Calculated properties

Mg<sub>2</sub>CaSb<sub>2</sub> (No. 164) / Meep, on r2SCAN with the gap of HSE06 / wire grid polarizer contrast ratio at 365 nm: 52.6 dB / wire-grid polarizer transmittance at 365 nm: 55 %
CoNi<sub>3</sub>CaO<sub>8</sub> (No. 166) / Meep, on r2SCAN+U / wire grid polarizer contrast ratio at 365 nm: 18.5 dB / wire-grid polarizer transmittance at 365 nm: 68 %
Mn<sub>3</sub>ZnO<sub>7</sub> (No. 148) / Meep, on r2SCAN with the gap of HSE06 / wire grid polarizer contrast ratio at 365 nm: 0.9 dB / wire-grid polarizer transmittance at 365 nm: 96 %
FeTaAs (No. 216) / Meep, on r2SCAN with the gap of HSE06 / wire grid polarizer contrast ratio at 365 nm: 52.4 dB / wire-grid polarizer transmittance at 365 nm: 40 %
Be<sub>4</sub>RuSi (No. 216) / Meep, on r2SCAN / wire grid polarizer contrast ratio at 365 nm: 47.7 dB / wire-grid polarizer transmittance at 365 nm: 59 %
WTeSe (No. 186) / Meep, on r2SCAN+rVV10 with the gap of HSE06 / wire grid polarizer contrast ratio at 365 nm: 38.5 dB / wire-grid polarizer transmittance at 365 nm: 60 %
TaAsSe (No. 71) / Meep, on r2SCAN+rVV10 / wire grid polarizer contrast ratio at 365 nm: 42.3 dB / wire-grid polarizer transmittance at 365 nm: 62 %
ScTaIr2Sb2 (I-42d), gap: G0W0, wavelength: 365, period: 100, width: 30, height: 150 / Meep, on r2SCAN with the gap of G₀W₀@r2SCAN / wire grid polarizer contrast ratio at 365 nm: 50.9 dB / wire-grid polarizer transmittance at 365 nm: 57 %
CdLi<sub>2</sub>Si (No. 216) / Meep, on r2SCAN+rVV10 with the gap of HSE06 / wire grid polarizer contrast ratio at 365 nm: 44.3 dB / wire-grid polarizer transmittance at 365 nm: 62 %
Os<sub>2</sub>RuZr<sub>6</sub> (No. 139), gap: HSE06, wavelength: 365, period: 100, width: 30, height: 150 / Meep, on r2SCAN / wire grid polarizer contrast ratio at 365 nm: 38.3 dB / wire-grid polarizer transmittance at 365 nm: 65 %
TaSe5 (Cmcm) / Meep, on r2SCAN+rVV10 / wire grid polarizer contrast ratio at 365 nm: 15.8 dB / wire-grid polarizer transmittance at 365 nm: 72 %
skutterudite Sn3Ir2Te3 (R-3) / Meep, on r2SCAN with the gap of HSE06 / wire grid polarizer contrast ratio at 365 nm: 52.1 dB / wire-grid polarizer transmittance at 365 nm: 58 %
W<sub>3</sub>BiSe<sub>6</sub> (No. 187) / Meep, on r2SCAN / wire grid polarizer contrast ratio at 365 nm: 26.9 dB / wire-grid polarizer transmittance at 365 nm: 66 %
AgLi<sub>2</sub>Sb (No. 216) / Meep, on r2SCAN with the gap of HSE06 / wire grid polarizer contrast ratio at 365 nm: 52.4 dB / wire-grid polarizer transmittance at 365 nm: 56 %
HfZrPt2Ge2 (P-4m2) / Meep, on r2SCAN with the gap of HSE06 / wire grid polarizer contrast ratio at 365 nm: 48.9 dB / wire-grid polarizer transmittance at 365 nm: 58 %
AgGe2P3 (Cmc21) / Meep, on r2SCAN with the gap of HSE06 / wire grid polarizer contrast ratio at 365 nm: 39.5 dB / wire-grid polarizer transmittance at 365 nm: 61 %
PdCuO<sub>2</sub> (No. 53) / Meep, on r2SCAN+U with the gap of HSE06 / wire grid polarizer contrast ratio at 365 nm: 14.1 dB / wire-grid polarizer transmittance at 365 nm: 76 %
In<sub>3</sub>SeS<sub>3</sub> (No. 217) / Meep, on r2SCAN / wire grid polarizer contrast ratio at 365 nm: 22.1 dB / wire-grid polarizer transmittance at 365 nm: 69 %
SnLaPb<sub>2</sub>TlSe<sub>4</sub>S (No. 160), gap: HSE06, wavelength: 365, period: 100, width: 30, height: 100 / Meep, on r2SCAN with the gap of HSE06 / wire grid polarizer contrast ratio at 365 nm: 35.3 dB / wire-grid polarizer transmittance at 365 nm: 71 %
Y3MgN (Pm-3m) / Meep, on r2SCAN / wire grid polarizer contrast ratio at 365 nm: 23.4 dB / wire-grid polarizer transmittance at 365 nm: 65 %
Sn<sub>4</sub>Pd<sub>5</sub>Hf<sub>4</sub> (No. 215) / Meep, on r2SCAN / wire grid polarizer contrast ratio at 365 nm: 36.5 dB / wire-grid polarizer transmittance at 365 nm: 64 %
RhMnO<sub>4</sub> (No. 14) / Meep, on r2SCAN+U / wire grid polarizer contrast ratio at 365 nm: 20.0 dB / wire-grid polarizer transmittance at 365 nm: 69 %
ScHfPt2SnBi (P-4m2), gap: HSE06, wavelength: 365, period: 100, width: 30, height: 150 / an index that was given by hand (remark: a lower bound, with an index that was given by hand) / wire grid polarizer contrast ratio at 365 nm: 67.6 dB
SnSc<sub>4</sub>Sb<sub>3</sub> (No. 221) / Meep, on r2SCAN / wire grid polarizer contrast ratio at 365 nm: 30.1 dB / wire-grid polarizer transmittance at 365 nm: 65 %
3R-TaS2 (R3m) / Meep, on r2SCAN / wire grid polarizer contrast ratio at 365 nm: 15.1 dB / wire-grid polarizer transmittance at 365 nm: 75 %
Ga<sub>2</sub>Ni<sub>4</sub>Hf<sub>4</sub>SbAs (No. 82), gap: HSE06, wavelength: 365, period: 100, width: 30, height: 140 / Meep, on r2SCAN with the gap of HSE06 / wire grid polarizer contrast ratio at 365 nm: 57.5 dB / wire-grid polarizer transmittance at 365 nm: 60 %
RhScSi (No. 62), gap: HSE06, wavelength: 365, period: 100, width: 30, height: 150 / Meep, on PBEsol / wire grid polarizer contrast ratio at 365 nm: 27.4 dB / wire-grid polarizer transmittance at 365 nm: 65 %
Ti3TaFe2NiIrAs4 (Pmm2) / Meep, on r2SCAN with the gap of HSE06 / wire grid polarizer contrast ratio at 365 nm: 51.8 dB / wire-grid polarizer transmittance at 365 nm: 57 %
Os<sub>2</sub>FeHf<sub>5</sub>O (No. 123) / Meep, on r2SCAN / wire grid polarizer contrast ratio at 365 nm: 38.4 dB / wire-grid polarizer transmittance at 365 nm: 64 %
IrSi<sub>2</sub> (No. 64) / Meep, on r2SCAN / wire grid polarizer contrast ratio at 365 nm: 33.3 dB / wire-grid polarizer transmittance at 365 nm: 64 %
Co<sub>3</sub>Bi<sub>2</sub>O<sub>9</sub> (No. 197) / Meep, on r2SCAN with the gap of HSE06 / wire grid polarizer contrast ratio at 365 nm: 9.3 dB / wire-grid polarizer transmittance at 365 nm: 79 %
Re<sub>3</sub>Mo<sub>4</sub>W<sub>5</sub>C<sub>12</sub> (No. 174) / Meep, on r2SCAN / wire grid polarizer contrast ratio at 365 nm: 57.8 dB / wire-grid polarizer transmittance at 365 nm: 58 %